[HSE06 on r2SCAN geometries] amorphous ternary oxide containing indium and zinc in a mole ratio of 5 to 1, O atom (bonded to 2 In and 1 Zn at 1.95 to 2.09 Å), sample 5, generated by quenching, no defect introduced (remark: such values missed their lab check; a learned potential made the glass): ¹⁷O QCC (C_Q) = 4.67 MHz
[HSE06 on r2SCAN geometries] amorphous indium gallium zinc oxide with an atomic ratio of In:Ga:Zn = 1:4:1, O atom (bonded to 3 Ga; 2.72 Å from the defect) at interstitial H (charge -1; as a hydroxyl; nearest metals Ga at 2.4 Å, Ga at 2.5 Å, Ga at 2.6 Å, Ga at 3.0 Å and In at 3.1 Å) (remark: such values missed their lab check; a learned potential made the glass; metals trap two of the electrons, and in HSE06 such forms are almost never as stable as charge +1): ¹⁷O QCC (C_Q) = 6.29 MHz